Task: estimate the DFT (PBEsol) result for Ir2AlB (Cmcm).
Answer: formation enthalpy -0.56 eV atom⁻¹

Q: What does MS0 give for Ti$_4$Ge$_2$SnPb (P2/m, monoclinic)?
A: The formation enthalpy is -0.32 eV atom⁻¹.

Q: What does DFT (PBEsol) give for Al$_5$Ni$_2$RhRu$_2$ (R$\bar{3}$m, rhombohedral)?
A: The formation enthalpy is -0.77 eV atom⁻¹.

Q: What does DFT (LDA) give for CaLa5S8 (I-4) (remark: doubtful: it includes the strain energy of another functional's geometry)?
A: The formation enthalpy is -2.33 eV atom⁻¹.

Q: What does SevenNet-0+D3(BJ) (machine-learned potential) give for C$_{10}$H$_8$BrNO$_2$S (P$\bar{1}$, triclinic) (remark: doubtful: it relaxed to a cell whose proportions differ from the given one's by over 8%)?
A: The formation enthalpy is -0.13 eV atom⁻¹.

Q: What does DFT (LDA) give for Al$_3$NiSc$_2$ (R$\bar{3}$m, rhombohedral) (remark: doubtful: it includes the strain energy of another functional's geometry)?
A: The formation enthalpy is -0.58 eV atom⁻¹.

Q: What does MS-B86bl give for PtPdSi (P4/nmm, tetragonal)?
A: The formation enthalpy is -0.71 eV atom⁻¹.

Task: estimate the TM result for Bi$_3$Ca$_7$O$_2$ (I4/mmm, tetragonal) (remark: doubtful: it includes the strain energy of another functional's geometry).
Answer: formation enthalpy -1.58 eV atom⁻¹

Task: estimate the MACE-MPA-0 (machine-learned potential) result for La$_2$MgC$_2$ (I4/mmm, tetragonal).
Answer: formation enthalpy 0.07 eV atom⁻¹

Q: What does LAK give for NbK$_3$O$_2$SeS (Cmm2, orthorhombic) (remark: doubtful: it includes the strain energy of another functional's geometry)?
A: The formation enthalpy is -1.99 eV atom⁻¹.

Q: What does r²SCAN+rVV10 give for Mo$_2$Hf$_3$Se$_9$Te (P3m1, trigonal)?
A: The formation enthalpy is -1.03 eV atom⁻¹.

Task: estimate the optPBE-vdW result for CdCa (Pnma, orthorhombic).
Answer: formation enthalpy -0.36 eV atom⁻¹

Q: What does DFT (PBEsol) give for Pb$_2$ZrCaO$_6$ (P4mm, tetragonal)?
A: The formation enthalpy is -2.12 eV atom⁻¹.

Task: estimate the SOGGA11 result for Zr$_3$SiP (Cmcm, orthorhombic).
Answer: formation enthalpy -1.10 eV atom⁻¹

Q: What does MS-B86bl give for Mo$_3$TiSi$_8$ (Pm, monoclinic) (remark: doubtful: it includes the strain energy of another functional's geometry)?
A: The formation enthalpy is -0.38 eV atom⁻¹.

Q: What does hybrid DFT (HSE06) give for BiBa$_4$O$_6$ (R$\bar{3}$c, rhombohedral)?
A: The formation enthalpy is -2.15 eV atom⁻¹.